Computed values

With optB88-vdW//rev-vdW-DF2, we obtain for Ru(10-11) slab with a BH adsorbate layer (A = 0.93 nm²) (remark: lies above a mixture of thinner and denser layers in rev-vdW-DF2) a mean formation energy per adsorbate (19.4 per nm², against BH3(g) and H2(g)) of -1.59 eV.
Calculations on interstitial Si in PdSi [Pnma] (in an open site, not as a dumbbell, lowest such form found) with RPBE + dilute-defect thermodynamics (remark: not checked against measurements) yield an effective (Arrhenius) formation energy at 300 °C (stoichiometric crystal) of 2.78 eV, an effective (Arrhenius) formation energy at 300 °C (0.2 at.% excess Pd) of 3.52 eV and an effective (Arrhenius) formation energy at 300 °C (0.2 at.% excess Si) of 2.15 eV.